Calculated properties

Formula & Symmetry & Case & Method & Remark & Result \\
\hline
sodium platinum antimonide NaPt$_4$Sb$_2$ & R$\bar{3}$m & - & DFT (PBEsol) & doubtful: it includes the strain energy of another functional's geometry & heat of formation -0.26 eV/atom \\
ruthenium cobalt platinum silicide RuCo$_2$PtSi$_8$ & P4/mmm & - & DFT (PBEsol) & - & N(E) within ~0.4 eV of E$_F$ 0.335 states/eV per atom \\
cubic perovskite ZnRbF$_3$ & Pm$\bar{3}$m & +2% biaxial strain in the (110) plane, other dimensions held & GW (G0W0 from LDA) & - & theoretical direct gap E$_g$,dir 8.416 eV \\
SrSnTi2Se6 & P4/mmm & at 6 GPa & PET-OMAD-S (machine-learned potential) & - & volume 22.3 Å3/atom \\